| Compound | System | Functional | Remark | Log10 of the rate constant of crossing the barrier in s⁻¹ (from the adsorbed state, 800 °C) | Log10 of the rate constant of crossing the barrier in s⁻¹ (from the adsorbed state, 1000 °C) |
|---|---|---|---|---|---|
| H-covered Si(001)-2×1 | reaction BCl3(g) + H* → BCl2* + HCl(g) (exchange with a surface group; the two bonds swap partners) at a surface Ge atom next to Si, 2.36 nm² cell | transition-state theory on HSE06-D3(BJ)//r2SCAN+rVV10 | not checked against measurements | 6.2 | 7.2 |
| chlorine-terminated Si(111) surface | reaction P(SiH3)3(g) + Cl* → P(SiH3)2* + SiH3Cl(g) (exchange with a surface group; the two bonds swap partners) at a surface Si atom, simulation cell of area 1.15 nm² | transition-state theory on r2SCAN+rVV10 | not checked against measurements | -6.1 | -3.8 |